[LAK] SrMgS2 [R-3m]: hole mass (harmonic mean over directions) = 0.555 m_e